First-principles data

Calculations on W2B3 in Imm2 with vdW-DF2 (remark: doubtful: it includes the strain energy of another functional's geometry) yield a formation energy of -0.1 eV per atom. Calculations on HfTaSe2Te2 in C2/m with optB88-vdW yield a density of states within about 0.4 eV of the Fermi level of 0.470 states/eV per atom. Calculations on the (100) surface of Sc3NiC4 in Immm (3.4 Å film) with DFT (PBEsol) yield a surface energy of 2.0 J/m². Calculations on the CaRhIrSn2(100) surface in P4/nmm (t_film = 6.6 Å) with vdW-DF3-opt1 yield a work function of 4.2 eV.